Simulation summary

[PBEsol ΔSCF on r2SCAN+rVV10 geometries] pristine NiAl(110), Si atom (bonded to H and Cl, and to 2 Ni of the surface) of intact adsorbed SiH3Cl, adsorbed at a surface density of 1.08 × 10¹⁴ per cm² (remark: not checked against measurements; partly dissociated, with a bond stretched by over 18%; at best metastable, as a reacted form is lower): core-level Si 2p3/2 binding-energy shift (relative to Si bonded to 3 H and Cl in gaseous SiH3Cl, after adding the adsorbate-free surface's work function) = -2.42 eV
[DD-r2SCAN] beta-Ga2O3 (C2/m), Li on Ga's site, on the Ga site with 4 O neighbours at a mean 1.84 Å, net spin 2 μB at charge 0 and 1 μB at charge -1 (remark: the host also self-traps holes; such values missed their lab check): vertical emission energy if radiative (hole capture at charge -1) = 0.86 eV, vertical photoionization energy (hole release from charge 0) = 3.57 eV
[r2SCAN+rVV10] amorphous silicon oxycarbide with 9% C and no H (modelled as Si42C10O64), reaction Si-C + NH3 → Si-NH2 + H-C of one molecule with one Si-C bond, mean over 3 typical bonds (remark: barely checked against measurements; the glass is a bond-switching model; probably about 0.2 eV too low, to judge by coupled cluster on molecules): transition-state energy (relative to the free gas and the empty glass) = 3.22 eV
[r2SCAN+rVV10] MeCHO adsorbed on Mo(110), with half a layer of O in threefold hollows (2×1), molecularly adsorbed at 0.89 per nm²: deformation energy of the surface = 0.22 eV, deformation energy of the adsorbate = 1.99 eV, interaction energy of the deformed adsorbate and surface = -3.78 eV, nonlocal dispersion term of the adsorption energy = -0.38 eV
[r2SCAN+rVV10] Au/Cu(111) (single adatom, 1.5% biaxial tensile strain): distance to the nearest Cu atom (at its lowest site) = 2.50 Å, height above the clean surface's outermost atom (at its lowest site) = 1.97 Å, Bader charge (at its lowest site) = -0.34 e, magnitude of its Hirshfeld spin moment (at its lowest site) = 0.00 μB, energy in the hcp hollow less that in the fcc hollow = 0.020 eV
[LDA on r2SCAN geometries] cubic aluminium arsenide (AlAs) (F-43m), anti-phase boundary on the (110) plane, laterally shifted from the ideal geometry, under 2% biaxial tension in the fault plane (remark: not checked against measurements): fault energy = 827 mJ/m²
[RPBE ΔSCF on r2SCAN+rVV10 geometries] bare Ru(0001) slab, surface Ru atom (bonded to H and 9 Ru, and to Si of the adsorbate; 0.1 Å above the adsorbate-free surface's top heavy atom; one of 2 alike) beside the adsorbed product of the step SiH3(NiPr2) → SiH3* + NiPr2*, adsorbed at a surface density of 0.99 × 10¹⁴ per cm² (remark: its lab check passed, but had no case like this; the product may have lower forms): core-level Ru 3d5/2 binding energy (from the Fermi level, calibrated to one measured line) = 279.81 eV, core-level Ru 3d5/2 binding-energy shift (relative to the substrate's own line) = -0.18 eV
[DFT (r2SCAN)] GaN (wurtzite), Sr content 4.17% and Ti content 4.17% of cation sites, zero pressure, one Ga44Sr2Ti2N48 SQS, single-domain state (remark: not checked against measurements): elastic constant C11 = 323 GPa, elastic constant C12 = 130 GPa, elastic constant C13 = 101 GPa, elastic constant C33 = 346 GPa, elastic constant C44 = 86 GPa
[r2SCAN+rVV10//rev-vdW-DF2] elementary step SiBrI3* → SiI3* + Br* on the Si-terminated (210) surface of TiSi (cell with b < c < a) (remark: the same calculation in rev-vdW-DF2 missed its lab check; it probably has a faster way to split; no saddle was found on the path): energy of the proposed path's top relative to the gas-phase reactant = -1.99 eV
[ωB97M-V//ωB97X-D3(BJ)] gaseous SbBr2(NH2), name: amidodibromoantimony: change in the cation's energy on relaxing from the neutral's geometry = -0.66 eV, change in the anion's energy on relaxing from the neutral's geometry = -1.55 eV
[DFT (r2SCAN)] 3C-carborundum (F-43m), platinum in an interstitial position (Pt_i): Bader charge of the Pt atom (defect charge +2) = -0.79 e, Bader charge of the Pt atom (defect charge +1) = -0.90 e, Bader charge of the Pt atom (defect charge 0) = -1.00 e
[r2SCAN+rVV10] single GeS sheet adopting the SnS crystal structure, biaxial strain of -1%, optimized from a polar starting geometry (remark: not checked against measurements): calculated band gap = 1.9 eV